Simulation summary

## Bi6Se5 [No. 12]
PBEsol results
formation enthalpy: -0.18 eV atom⁻¹

## Cd3ZnTe2Se2 [No. 42], P1 atomic arrangement with 67% mixed pairs
PET-OMAD-S (machine-learned potential) results
ΔE relative to the C2 configuration: 6.080 meV per atom

## C6H8Cl4Hg2N2 [No. 2]
rVV10 results
bulk modulus B: 15 GPa

## MgCd2F6 [P-31m]
mTASK results
me*: 0.58 m_e

## CuC2N3 [Cmcm]
MACE-MPA-0+D3(BJ) (machine-learned potential) results
remark: doubtful: it relaxed to a cell whose proportions differ from the given one's by over 8%
Voigt–Reuss–Hill shear modulus: 13.39 GPa
Young's modulus (Voigt–Reuss–Hill average): 35.34 GPa
νH: 0.320

## CaNiCoC2 [I-4m2]
r2SCAN results
formation enthalpy: 0.03 eV atom⁻¹

## Pb4SnSe2Te3 [No. 107]
PET-OMat-S (machine-learned potential) results
volume per atom: 32.9 A^3/atom

## UMo6S8 [No. 148], +3% biaxial strain parallel to (10-10)
PBEsol results
total magnetic moment per atom: 0.13 μ_B/atom

## ScInAl2N4 [No. 123]
PET-MAD-S 1.6 (machine-learned potential) results
min. optical phonon freq. at Γ (imag. as negative): -103.8 1/cm

## CdSnTe2 [No. 123], in the PbSnTe2 lattice
PBEsol results
bulk modulus B: 29 GPa

## Eu2Zn2GeSn [No. 187]
PBEsol results
Debye temperature from elastic constants: 256.4 K

## La3Mn2N3P2 [No. 139]
MACE-MPA-0 (machine-learned potential) results
formation enthalpy: -1.23 eV atom⁻¹

## Au2HPSe4 [P1]
evGW@r²SCAN results
calculated min. direct gap: 2.857 eV

## Ti8Ir [No. 139], at 4 GPa
r2SCAN results
volume per atom: 16.0 A^3/atom

## C26H8Br2F14N2O4 [No. 2]
GW (G₀W₀@PBEsol) results
calculated min. direct gap: 3.521 eV

## AlB4As5 [No. 44]
PBEsol results
formation enthalpy: 0.01 eV atom⁻¹

## Ta3Nb4Ru6 [No. 166]
r2SCAN results
density: 11.99 g/cm^3
mean NN distance: 2.621 Å
lattice parameter a: 5.279 Å
cell length c: 26.17 Å
mean Ru-site bond distance (CN = 12): 2.787 Å

## LaPtPb2Si [No. 107], under uniaxial strain of -2.4% in the [110] direction
r2SCAN results
average strain perpendicular to the loading direction: 0.817 %

## HfW2Sn [No. 11]
PBEsol results
mean W-site bond distance (CN = 14): 2.990 Å

## CsRb3Gd4S8 [R-3m]
r2SCAN results
min. optical phonon freq. at Γ (imag. as negative): 56.36 1/cm

## Cr2Ga2SeS5 [No. 8], AFM stacking of FM (001) layers
rev-vdW-DF2 results
volume per atom: 19.6 A^3/atom

## MnAu2 [No. 139]
r2SCAN results
volume per atom: 16.7 A^3/atom

## BeZrIrAl [No. 131]
r2SCAN results
reflectance at 589 nm: 52.69 %
refractive index at 589 nm: 4.076
extinction coefficient κ (λ = 589 nm): 2.948
refractive index at 193 nm: 1.618
extinction coefficient κ (λ = 193 nm): 2.640

## C16H12N2O8PtS4 [No. 2], at 4 GPa
r²SCAN+D3(BJ) results
longest center-to-vertex distance in the Pt coordination polyhedron: 2.301 Å
volume strain εV: -13.71 %